DFT results

Q: What does r2SCAN give for an In atom (bonded to 5 O; 3.86 Å from the defect) at an O vacancy (charge +2; the missing O was bonded to 1 In and 2 Ga; nearest metals In at 1.9 Å, Ga at 2.2 Å, Ga at 2.7 Å, Ga at 3.4 Å and Ga at 3.5 Å) in a-InGaZnO (In:Ga:Zn = 3:2:1) (remark: not checked against measurements; a learned potential made the glass; includes a lasting rearrangement of the glass; without the cell's charged background, about 0.2 eV higher per unit of positive charge; with the core hole its sign may differ)?
A: The initial-state chemical shift of the In 1s binding energy from its mean in the defect-free film is 0.34 eV and the ΔE<sub>B</sub>(In 1s, initial state) with respect to the same site in the defect-free cell is 0.22 eV.

Task: estimate the r2SCAN result for an In atom (bonded to 5 O; 3.29 Å from the defect) at an O vacancy holding one H (charge +1; as H on metal; the missing O was bonded to 4 In; nearest metals In at 1.9 Å, In at 2.3 Å, In at 2.6 Å, In at 2.8 Å and In at 3.3 Å) in a-In-Ga-O (cation ratio In:Ga = 3:1) (remark: not checked against measurements; a learned potential made the glass; without the cell's charged background, about 0.2 eV higher per unit of positive charge; with the core hole its sign may differ).
Answer: initial-state chemical shift of the In 1s binding energy from its mean in the defect-free film -0.34 eV and ΔE<sub>B</sub>(In 1s, initial state) with respect to the same site in the defect-free cell -0.08 eV

Task: estimate the r2SCAN result for an In atom (bonded to 6 O; 2.93 Å from the defect) at an O vacancy holding two H (charge +2; as one H on metal and a hydroxyl; the missing O was bonded to 4 In; nearest metals In at 2.1 Å, In at 2.3 Å, In at 2.3 Å, In at 2.7 Å and Zn at 3.7 Å) in amorphous In-Zn oxide (In:Zn = 2:1) (remark: not checked against measurements; a learned potential made the glass; without the cell's charged background, about 0.2 eV higher per unit of positive charge; with the core hole its sign may differ).
Answer: initial-state chemical shift of the In 1s binding energy from its mean in the defect-free film 0.33 eV and ΔE<sub>B</sub>(In 1s, initial state) with respect to the same site in the defect-free cell -0.02 eV

Task: estimate the r2SCAN result for an In atom (bonded to 5 O; 3.73 Å from the defect) at an O vacancy with one H 3.1 Å away (charge -1; as H on metal; the missing O was bonded to 4 In; the metals nearest to the vacant site are In at 1.7 Å, In at 1.9 Å, In at 2.2 Å, In at 3.1 Å and In at 3.7 Å) in a-InGaZnO (In:Ga:Zn = 10:1:1) (remark: not checked against measurements; a learned potential made the glass; it may ionize in a larger cell; metals trap two of the electrons, and in HSE06 such forms are almost never as stable as charge +1; without the cell's charged background, about 0.2 eV higher per unit of positive charge; with the core hole its sign may differ).
Answer: initial-state chemical shift of the In 1s binding energy from its mean in the defect-free film -0.08 eV and ΔE<sub>B</sub>(In 1s, initial state) with respect to the same site in the defect-free cell -0.01 eV

Task: estimate the r2SCAN result for an In atom (bonded to 5 O; to 6 O without the defect; 2.77 Å from the defect) at an O vacancy (charge 0; the missing O was bonded to 3 In and 1 Ga; nearest metals Ga at 1.8 Å, In at 2.0 Å, In at 2.0 Å, In at 2.8 Å and In at 3.6 Å) in a-In-Ga-O (cation ratio In:Ga = 1:2) (remark: not checked against measurements; a learned potential made the glass; with the core hole its sign may differ).
Answer: initial-state chemical shift of the In 1s binding energy from its mean in the defect-free film 0.20 eV and ΔE<sub>B</sub>(In 1s, initial state) with respect to the same site in the defect-free cell -0.06 eV

Task: estimate the r2SCAN result for an In atom (bonded to 3 O and 1 H; to 4 O without the defect; 1.82 Å from the defect) at an O vacancy holding one H (charge +1; as H on metal; the missing O was bonded to 2 In and 1 Ga; nearest metals Ga at 1.9 Å, In at 1.9 Å, In at 2.5 Å, Ga at 2.9 Å and Zn at 3.0 Å) in a-InGaZnO (In:Ga:Zn = 2:3:1) (remark: not checked against measurements; a learned potential made the glass; without the cell's charged background, about 0.2 eV higher per unit of positive charge; with the core hole its sign may differ).
Answer: initial-state chemical shift of the In 1s binding energy from its mean in the defect-free film 0.71 eV and ΔE<sub>B</sub>(In 1s, initial state) with respect to the same site in the defect-free cell 0.73 eV

Q: What does r2SCAN give for an In atom (bonded to 5 O; 3.64 Å from the defect) at interstitial H (charge -1; as a hydroxyl; nearest metals Ga at 2.4 Å, In at 2.5 Å, In at 2.6 Å, In at 2.6 Å and In at 2.9 Å) in a-In-Ga-O (cation ratio In:Ga = 2:1) (remark: not checked against measurements; a learned potential made the glass; it may ionize in a larger cell; metals trap two of the electrons, and in HSE06 such forms are almost never as stable as charge +1; without the cell's charged background, about 0.2 eV higher per unit of positive charge; with the core hole its sign may differ)?
A: The initial-state chemical shift of the In 1s binding energy from its mean in the defect-free film is 0.10 eV and the ΔE<sub>B</sub>(In 1s, initial state) with respect to the same site in the defect-free cell is 0.06 eV.

Q: What does r2SCAN give for an In atom (bonded to 6 O; 2.84 Å from the defect) at interstitial H (charge -1; as H on metal; nearest metals In at 1.9 Å, In at 2.0 Å, In at 2.8 Å, In at 3.3 Å and In at 3.6 Å) in amorphous In2O3 (remark: not checked against measurements; a learned potential made the glass; usually not the lowest form at this charge; without the cell's charged background, about 0.2 eV higher per unit of positive charge; with the core hole its sign may differ)?
A: The initial-state chemical shift of the In 1s binding energy from its mean in the defect-free film is 0.14 eV and the ΔE<sub>B</sub>(In 1s, initial state) with respect to the same site in the defect-free cell is 0.02 eV.

Task: estimate the r2SCAN result for an In atom (bonded to 6 O; 2.61 Å from the defect) at interstitial H (charge -1; as a hydroxyl; nearest metals In at 2.4 Å, Zn at 2.5 Å, Zn at 2.5 Å, In at 2.6 Å and Zn at 3.4 Å) in amorphous In-Zn oxide (In:Zn = 1:2) (remark: not checked against measurements; a learned potential made the glass; it may ionize in a larger cell; metals trap two of the electrons, and in HSE06 such forms are almost never as stable as charge +1; without the cell's charged background, about 0.2 eV higher per unit of positive charge; with the core hole its sign may differ).
Answer: initial-state chemical shift of the In 1s binding energy from its mean in the defect-free film -0.33 eV and ΔE<sub>B</sub>(In 1s, initial state) with respect to the same site in the defect-free cell -0.02 eV

Task: estimate the r2SCAN result for an In atom (bonded to 5 O; 3.71 Å from the defect) at an O vacancy holding one H (charge +1; as H on metal; the missing O was bonded to 3 Ga; nearest metals Ga at 1.7 Å, Ga at 2.0 Å, Ga at 2.3 Å, Ga at 3.3 Å and In at 3.5 Å) in a-In-Ga-O (cation ratio In:Ga = 1:1) (remark: not checked against measurements; a learned potential made the glass; without the cell's charged background, about 0.2 eV higher per unit of positive charge; with the core hole its sign may differ).
Answer: initial-state chemical shift of the In 1s binding energy from its mean in the defect-free film -0.01 eV and ΔE<sub>B</sub>(In 1s, initial state) with respect to the same site in the defect-free cell 0.06 eV

Task: estimate the r2SCAN result for an In atom (bonded to 5 O; 3.15 Å from the defect) at interstitial H (charge -1; as a hydroxyl; nearest metals Zn at 2.5 Å, Ga at 2.7 Å, In at 2.7 Å, Zn at 2.7 Å and In at 2.9 Å) in a-InGaZnO (In:Ga:Zn = 3:1:1) (remark: not checked against measurements; a learned potential made the glass; it may ionize in a larger cell; metals trap two of the electrons, and in HSE06 such forms are almost never as stable as charge +1; without the cell's charged background, about 0.2 eV higher per unit of positive charge; with the core hole its sign may differ).
Answer: initial-state chemical shift of the In 1s binding energy from its mean in the defect-free film -0.01 eV and ΔE<sub>B</sub>(In 1s, initial state) with respect to the same site in the defect-free cell 0.07 eV

Q: What does r2SCAN give for an In atom (with a share of the trapped electrons; neighbours O at 2.06, 2.21, 2.41 and 2.42 Å; nearest metal In at 2.85 Å; 2.13 Å from the defect) at an O vacancy with one H 2.1 Å away (charge -1; as H on metal; the missing O was bonded to 2 In, 1 Ga and 1 Zn; the metals nearest to the vacant site are In at 1.3 Å, In at 2.1 Å, Ga at 2.3 Å, Zn at 2.7 Å and Ga at 3.4 Å) in a-InGaZnO<sub>4</sub> cooled at a rate of 3 × 10¹² K/s (remark: not checked against measurements; a learned potential made the glass; metals trap two of the electrons, and in HSE06 such forms are almost never as stable as charge +1; without the cell's charged background, about 0.2 eV higher per unit of positive charge; with the core hole its sign may differ)?
A: The initial-state chemical shift of the In 1s binding energy from its mean in the defect-free film is 0.31 eV and the ΔE<sub>B</sub>(In 1s, initial state) with respect to the same site in the defect-free cell is 0.36 eV.

Q: What does r2SCAN give for an In atom (bonded to 4 O; to 5 O without the defect; 3.33 Å from the defect) at interstitial H (charge -1; as a hydroxyl; nearest metals In at 2.6 Å, In at 3.0 Å, In at 3.0 Å, In at 3.3 Å and In at 3.3 Å) in a-In-Zn-O (cation ratio In:Zn = 5:1) (remark: not checked against measurements; a learned potential made the glass; the structure isn't a minimum in HSE06; it may ionize in a larger cell; metals trap two of the electrons, and in HSE06 such forms are almost never as stable as charge +1; includes a lasting rearrangement of the glass; without the cell's charged background, about 0.2 eV higher per unit of positive charge; with the core hole its sign may differ)?
A: The initial-state chemical shift of the In 1s binding energy from its mean in the defect-free film is 0.17 eV and the ΔE<sub>B</sub>(In 1s, initial state) with respect to the same site in the defect-free cell is 0.28 eV.